First-principles data

At the DFT-HSE06 level, Tiᵢ in GaAs (charge +1, spin 3/2, about Td symmetry, nucleus: Ga with 4 As at 2.45 to 2.46 Å, 4.71 Å from the atom with the most spin, mean of 12 alike) (remark: the isotropic part lacks core polarization) shows an isotropic ⁶⁹Ga hyperfine coupling a of 7.85 MHz and an axial ⁶⁹Ga hyperfine coupling b (A∥ = a + 2b) of 0.33 MHz.

At the PBEsol on HSE06 geometries level, the (Cd_Ga + Fᵢ) complex in GaN (charge -1, spin 1/2, about C1 symmetry, nucleus: Ga with 4 N at 1.93 to 1.95 Å, 4.54 Å from the atom with the most spin) (remark: the isotropic part lacks core polarization) shows an isotropic ⁶⁹Ga hyperfine coupling a of 10.6 MHz and an axial ⁶⁹Ga hyperfine coupling b (A∥ = a + 2b) of 5.34 MHz.

At the DFT-HSE06 level, the (In_Ga + V_Ga) complex in beta-Ga₂O₃ (charge -2, spin 1/2, on the Ga site with 4 O at a mean 1.84 Å and the Ga site with 6 O at a mean 2.00 Å, about Cs symmetry, nucleus: Ga with 4 O at 1.83 to 1.87 Å, 3.23 Å from the atom with the most spin, mean of 2 alike) (remark: the isotropic part lacks core polarization) shows an isotropic ⁶⁹Ga hyperfine coupling a of -3.16 MHz and an axial ⁶⁹Ga hyperfine coupling b (A∥ = a + 2b) of 0.42 MHz.

According to DD-PBE0 on HSE06 geometries, Si on Ga's site next to a vacancy of Ga in zinc-blende GaP (F-43m) (charge +1, spin 3/2, about Cs symmetry, nucleus: Ga with 4 P at 2.34 to 2.39 Å, 5.98 Å from the atom with the most spin, mean of 2 alike) (remark: the ground state is unsure; the isotropic part lacks core polarization) has an isotropic ⁶⁹Ga hyperfine coupling a of -15.8 MHz and an axial ⁶⁹Ga hyperfine coupling b (A∥ = a + 2b) of 1.24 MHz.